With PBEsol, we obtain for Na2Ag2Sn (R-3m) (wavelength: 633, thickness: 10) a CIELAB a* − b* of 23.